r2SCAN predicts that KGa3 [I-4m2] has a theoretical density of 4.33 g/cm3, an energy above the lowest-energy combination of other phases of -10 meV atom⁻¹ and a crystal binding energy relative to isolated atoms of 2.57 eV atom⁻¹.
r2SCAN gives the praseodymium nickel germanide Pr₂Ni₃Ge₅ [Ibam] a theoretical density of 7.89 g/cm3, an energy above the lowest-energy combination of other phases of 12 meV atom⁻¹ and a density of states at the Fermi level of 0.30 per eV per atom.
r2SCAN gives Cd₃PCl₃ [Pm] a theoretical density of 3.74 g/cm3, an energy above the lowest-energy combination of other phases of 47 meV atom⁻¹ and a crystal binding energy relative to isolated atoms of 2.41 eV atom⁻¹. Measurements on Cd3PCl3 (trigonal, P-3) find a density of 4.4 g/cm³ (powder, measured density).
r2SCAN predicts that Dy₂Hg₃Sn₃ intermetallic [Pmmm] has a theoretical density of 11.00 g/cm3, an energy above the lowest-energy combination of other phases of 17 meV atom⁻¹ and a density of states at the Fermi level of 0.40 per eV per atom.
r2SCAN gives the aluminum chromium oxide Al₃CrO₆ [R3] a theoretical density of 4.32 g/cm3, an energy above the lowest-energy combination of other phases of 21 meV atom⁻¹ and a crystal binding energy relative to isolated atoms of 6.20 eV atom⁻¹.
r2SCAN+U predicts that the rubidium chromium oxide Rb₂CrO₃ [P2₁/m] has a theoretical density of 3.91 g/cm3 and an energy above the lowest-energy combination of other phases of 41 meV atom⁻¹.
r2SCAN gives the scandium titanium boride ScTiB₄ [P6/mmm] a theoretical density of 4.07 g/cm3, an energy above the lowest-energy combination of other phases of 2 meV atom⁻¹, a crystal binding energy relative to isolated atoms of 6.59 eV atom⁻¹ and a density of states at the Fermi level of 0.24 per eV per atom.
r2SCAN+rVV10 predicts that orthorhombic PdSe₂ has a theoretical density of 6.69 g/cm3, an energy above the lowest-energy combination of other phases of 9 meV atom⁻¹, a crystal binding energy relative to isolated atoms of 3.60 eV atom⁻¹ and a density of states at the Fermi level of 0.04 per eV per atom. As measured, it has a density of 6.77 g/cm³ (distorted pyrite-type orthorhombic).
HSE06 gives WMo2O6 [P21/c] a theoretical density of 7.96 g/cm3 and an energy above the lowest-energy combination of other phases of 12 meV atom⁻¹.
r2SCAN gives Pu2Ga [P63/mmc] a theoretical density of 12.65 g/cm3, an energy above the lowest-energy combination of other phases of 41 meV atom⁻¹, a crystal binding energy relative to isolated atoms of 3.51 eV atom⁻¹ and a density of states at the Fermi level of 0.94 per eV per atom.
r2SCAN gives Mn2Ni [Immm] a theoretical density of 7.14 g/cm3, a crystal binding energy relative to isolated atoms of 3.90 eV atom⁻¹ and a density of states at the Fermi level of 0.534 per eV per atom.
r2SCAN predicts that Ni₁₃Zn₃ intermetallic [Im3̄m] has a theoretical density of 9.14 g/cm3, an energy above the lowest-energy combination of other phases of 20 meV atom⁻¹, a crystal binding energy relative to isolated atoms of 4.13 eV atom⁻¹ and a density of states at the Fermi level of 0.88 per eV per atom.
r2SCAN+rVV10 gives Ni₇SbAs₂ [P6₃cm] a theoretical density of 9.06 g/cm3, an energy above the lowest-energy combination of other phases of 60 meV atom⁻¹, a crystal binding energy relative to isolated atoms of 4.49 eV atom⁻¹ and a density of states at the Fermi level of 0.52 per eV per atom.
r2SCAN gives the tantalum tungsten carbide TaWC [P3m1] a theoretical density of 15.93 g/cm3, an energy above the lowest-energy combination of other phases of 98 meV atom⁻¹, a crystal binding energy relative to isolated atoms of 8.21 eV atom⁻¹ and a density of states at the Fermi level of 0.32 per eV per atom.
r2SCAN+rVV10 predicts that the cadmium lead arsenide CdPb₂As₂ [R3̄m] has a theoretical density of 8.51 g/cm3, an energy above the lowest-energy combination of other phases of 57 meV atom⁻¹, a crystal binding energy relative to isolated atoms of 2.81 eV atom⁻¹ and a density of states at the Fermi level of 0.27 per eV per atom.
r2SCAN gives Hf2ZrN4 [C2/m] a theoretical density of 8.99 g/cm3, an energy above the lowest-energy combination of other phases of 12 meV atom⁻¹ and a crystal binding energy relative to isolated atoms of 7.21 eV atom⁻¹.
r2SCAN predicts that the hafnium gallium carbide Hf₂GaC [P6₃/mmc] has a theoretical density of 11.24 g/cm3, an energy above the lowest-energy combination of other phases of 20 meV atom⁻¹, a crystal binding energy relative to isolated atoms of 6.64 eV atom⁻¹ and a density of states at the Fermi level of 0.25 per eV per atom.
r2SCAN gives Ti(SeO₃)₂ [P2₁/c] a theoretical density of 3.46 g/cm3, an energy above the lowest-energy combination of other phases of -54 meV atom⁻¹ and a crystal binding energy relative to isolated atoms of 4.61 eV atom⁻¹.
r2SCAN predicts that the indium oxide InO [Pm3̄m] has a theoretical density of 7.89 g/cm3, an energy above the lowest-energy combination of other phases of 1088 meV atom⁻¹, a crystal binding energy relative to isolated atoms of 3.08 eV atom⁻¹ and a density of states at the Fermi level of 0.75 per eV per atom.
r2SCAN gives Y₂Rh₃Al intermetallic [R3̄m] a theoretical density of 8.00 g/cm3, an energy above the lowest-energy combination of other phases of 24 meV atom⁻¹, a crystal binding energy relative to isolated atoms of 5.64 eV atom⁻¹ and a density of states at the Fermi level of 0.42 per eV per atom.
r2SCAN predicts that the hafnium carbide Hf₂C [Fd3̄m] has a theoretical density of 12.41 g/cm3, a crystal binding energy relative to isolated atoms of 7.55 eV atom⁻¹ and a density of states at the Fermi level of 0.309 per eV per atom.
r2SCAN+rVV10 predicts that Na₆Ag₇ intermetallic [R3̄m] has a theoretical density of 5.30 g/cm3, an energy above the lowest-energy combination of other phases of 23 meV atom⁻¹, a crystal binding energy relative to isolated atoms of 2.24 eV atom⁻¹ and a density of states at the Fermi level of 0.29 per eV per atom.
r2SCAN+rVV10 gives the potassium sodium aluminum arsenide K₂NaAlAs₂ [Ibam] a theoretical density of 2.90 g/cm3, an energy above the lowest-energy combination of other phases of -66 meV atom⁻¹ and a crystal binding energy relative to isolated atoms of 2.88 eV atom⁻¹. In the lab, K2NaAlAs2 (Ibam) shows a density of 2.85 g/cm³ (orthorhombic, X-ray density).
r2SCAN gives LaTeI [Pmmn] a theoretical density of 4.79 g/cm3, an energy above the lowest-energy combination of other phases of 37 meV atom⁻¹ and a crystal binding energy relative to isolated atoms of 4.29 eV atom⁻¹.